r2SCAN on HSE06 geometries predicts that a pair made of a H interstitial defect and F substituting for O (H_i–F_O) in α-quartz SiO2 (P3221) (charge +1, spin 1/2, about C1 symmetry, nucleus: O with 2 Si at 1.57 to 1.62 Å, 2.25 Å from the atom with the most spin) (remark: this charge is never the stable one; in a test radical the isotropic part was over 25% off the all-electron value) has a ¹⁷O hyperfine coupling (Axx + Ayy + Azz)/3 of -50.7 MHz and an A_dip(¹⁷O) (A∥ = A_iso + 2A_dip) of -10.6 MHz.
DD-PBE0 on HSE06 geometries gives an oxygen–aluminum divacancy (V_O–V_Al) in θ-Al2O3 (C2/m) (charge +1, spin 1, on the Al site with 4 O at a mean 1.77 Å and the O site with 3 Al at a mean 1.83 Å, about C1 symmetry, nucleus: O with 2 Al at 1.89 to 1.90 Å, with the most spin) a ¹⁷O hyperfine coupling (Axx + Ayy + Azz)/3 of -26.1 MHz, an A_dip(¹⁷O) (A∥ = A_iso + 2A_dip) of -67.7 MHz, a nuclear quadrupole coupling constant of ¹⁷O of -15.9 MHz and a Voronoi atomic spin population ρ of 0.924 electrons.
r2SCAN on HSE06 geometries gives Zn on the Ga site (Zn_Ga) in Ga1 In1 O4 Zn1 (P2/m) (Ga and Zn ordered in rows, charge 0, spin 1/2, about Cs symmetry, nucleus: O with 1 Zn at 2.00 Å and 3 In at 2.16 to 2.17 Å, 2.89 Å from the atom with the most spin, mean of 2 alike) (remark: in a test radical the isotropic part was over 25% off the all-electron value) a ¹⁷O hyperfine coupling (Axx + Ayy + Azz)/3 of -8.14 MHz and an A_dip(¹⁷O) (A∥ = A_iso + 2A_dip) of -7.92 MHz.
PBEsol on HSE06 geometries predicts that La on Hf's site next to a vacancy of O in monoclinic HfO2 (P21/c) (charge -2, spin 1/2, on the O site with 3 Hf at a mean 2.08 Å, about C1 symmetry, nucleus: O with 3 Hf at 2.05 to 2.10 Å, 3.7 Å from the atom with the most spin) has a ¹⁷O hyperfine coupling (Axx + Ayy + Azz)/3 of -17.8 MHz, an A_dip(¹⁷O) (A∥ = A_iso + 2A_dip) of -3.76 MHz, a nuclear quadrupole coupling constant of ¹⁷O of 0.77 MHz and a Voronoi atomic spin population ρ of 0.055 electrons.
HSE gives Fe on Hf's site in HfZrO4 (Pc) (polar orthorhombic phase, Hf and Zr in alternate (001) planes, charge -1, spin 5/2, about C1 symmetry, nucleus: O with 1 Fe at 2.10 Å, 2 Zr at 2.13 to 2.29 Å and 1 Hf at 2.23 Å, 2.1 Å from the atom with the most spin) a ¹⁷O hyperfine coupling (Axx + Ayy + Azz)/3 of -9.13 MHz, an A_dip(¹⁷O) (A∥ = A_iso + 2A_dip) of -2.37 MHz, a nuclear quadrupole coupling constant of ¹⁷O of 1.12 MHz, an electric field gradient asymmetry parameter of 0.61, a Voronoi atomic spin population ρ of 0.081 electrons and a net s-electron spin within the atom's projector augmented-wave sphere of 0.006 electrons.
HSE gives N substituting for O (N_O) in rutile GeO2 (charge +2, spin 1/2, about C1 symmetry, nucleus: O with 3 Ge at 1.89 to 1.92 Å, 2.34 Å from the atom with the most spin) (remark: this charge is never the stable one) a ¹⁷O hyperfine coupling (Axx + Ayy + Azz)/3 of -11.9 MHz, an A_dip(¹⁷O) (A∥ = A_iso + 2A_dip) of -14.9 MHz, a nuclear quadrupole coupling constant of ¹⁷O of 7.48 MHz, an electric field gradient asymmetry parameter of 0.27, a Voronoi atomic spin population ρ of 0.079 electrons and a net s-electron spin within the atom's projector augmented-wave sphere of 0.002 electrons.